At the DFT-PBEsol level, a Ti$_{2}$Sr$_{2}$AsSbOF$_{2}$(100) slab (space group I4mm, no. 107) (6.1 Å thin film) shows a density of states within about 0.2 eV of the Fermi energy of 0.544 states/eV per atom. At the SevenNet-0 (machine-learned potential) level, ZrAgCu$_{2}$LiSe$_{4}$ (space group P$\bar{4}$2m, no. 111) shows a G$_{VRH}$ of 6.21 GPa, a Hill-averaged Young's modulus of 17.69 GPa, a maximum zone-centre phonon frequency ω$_{max}$ of the modelled cell of 274.2 cm^-1 and a Poisson's ratio from the Hill-averaged bulk and shear moduli of 0.424. At the DFT (r2SCAN) level, a V$_\text{Ba}$ (q = 0) center in PdMg$_{4}$Ba (space group Pmma, no. 51) (24 atoms per supercell) shows a density of states within about 0.4 eV of the Fermi energy of 0.547 states/eV per atom. According to DFT-PBEsol, a Pd$_\text{Ge}$ (q = 0) center in MnPdSrGe$_{2}$ (space group I$\bar{4}$m2, no. 119) (25 atoms per supercell) has a density of states within about 0.4 eV of the Fermi energy of 0.550 states/eV per atom, a degree of spin polarisation around E$_{F}$ of 8.37 %, a net magnetic moment of the simulation cell (spin only) of 15.33 μB and a maximum local spin moment of 3.474 μB. At the DFT (LDA) level, a Ge$_\text{Ni}$ (q = 0) center (13-fold site) in Ni$_{2}$Ge (space group P$\bar{6}$2m, no. 189) (27 atoms per supercell) shows a density of states within about 0.4 eV of the Fermi energy of 0.324 states/eV per atom. According to MACE-MPA-0 (machine-learned potential), Mo$_{2}$Nb$_{2}$TaSi$_{10}$ (space group Fmmm, no. 69) has an incompressibility of 221 GPa. At the DFT-PBEsol level, a Pd$_{3}$Co$_{5}$(11$\bar{2}$0) slab (space group R3m, no. 160) (6.5 Å thin film) shows an E$_{vac}$ − E$_{F}$ of 4.62 eV. At the hybrid DFT (HSE06) level, a SnZnIrSr(11$\bar{2}$0) slab (space group R3m, no. 160) (8.8 Å thin film) shows an ionization potential (IP) of 3.90 eV. According to PET-MAD-S 1.6 (machine-learned potential), Sr2Ca3Pd2 (space group P-1) has a volume of 32.8 Å3/atom. At the r²SCAN+D4 level, BiSbSe$_{2}$Te (space group R3m, no. 160) shows a m$_{e}$* of 0.13 m_0. At the hybrid DFT (HSE06) level, an InAgLaMg(110) slab (space group F$\bar{4}$3m, no. 216) (5.1 Å thin film) shows an E$_{vac}$ − E$_{F}$ of 3.27 eV. At the PET-OMat-S (machine-learned potential) level, Cu substituting for Zn (site 1 of 3) in MgZnSSe (space group Cm) (1 in 9) shows a substitution energy of 1.36 eV. At the r²SCAN+SOC level, a Te$_\text{Ti}$ (q = 0) center (7-fold site) in Ti$_{2}$Te$_{3}$ (space group R$\bar{3}$, no. 148) (in the tellurium-rich limit, using a cell of 30 atoms) (remark: doubtful: it includes the strain energy of another functional's geometry) shows a defect formation enthalpy ΔH$_{f}$ of 2.17 eV. At the DFT-PBEsol level, Sn substituting for Si (site 5 of 5) in CaSi2O5 (space group P-1) (1 in 8) shows a substitution energy of 5.20 eV. According to DFT (r2SCAN), Al$_{8}$N$_{2}$P$_{4}$SbAs (space group Amm2, no. 38) has an average distance between Sb and its 4 nearest neighbours of 2.583 Å. At the MACE-MPA-0 (machine-learned potential) level, Bi$_{3}$TeSe$_{3}$ (space group P2$_{1}$/m, no. 11) (remark: doubtful: it relaxed to a cell whose proportions differ from the given one's by over 8%) shows an enthalpy of formation of -0.31 eV/atom.